DFT results

| Compound | Symmetry | Case | Functional | Remark | Result |
|---|---|---|---|---|---|
| Ir₅Co | No. 189 | (10-10) surface, 16.1 Å thick | rMS-RPBEl | not the ground state | calculated band gap 0.00 eV |
| ordered Mg₀.₂Cd₀.₈S | No. 160 | (11-20) surface, 8.2 Å thick | HSE06 | - | mean distance to the closest neighbouring atom 2.459 Å; film thickness (nucleus to nucleus) 6.592 Å; shortest interatomic distance d_min 2.371 Å |
| Nb₄N₅ | No. 87 | - | HSE12s | - | N(E) within ~0.4 eV of EF 0.168 states/eV per atom |
| Pt₉AlSn₂ | No. 123 | point defect V_Pt× (site 3 of 4), simulation box of 24 atoms | PBEsol | - | N(E) within ~0.4 eV of EF 0.438 states/eV per atom |
| Sn3Ge5C2 | Imm2 | - | rev-vdW-DF2 | - | compression modulus 64 GPa |
| PtAg3Zn4 | P4/mmm | (110) surface, 10.2 Å film | PBEsol | doubtful | N(E) within ~0.2 eV of EF 0.370 states/eV per atom |
| Zr₃Cr₂N₅ | No. 12 | point defect V_Zr× (site 1 of 2), simulation box of 30 atoms | HSE06 | - | N(E) within ~0.4 eV of EF 0.151 states/eV per atom; spin polarization near EF -36.04 %; net μ_spin per cell 13.03 Bohr magnetons; highest spin moment of any atom 2.546 Bohr magnetons |
| Hf₂NbVN₄ | No. 156 | point defect C_N (next to 3 Nb and 3 V), on 1 of 16 sublattice sites | r²SCAN | - | N(E) within ~0.4 eV of EF 0.343 states/eV per atom |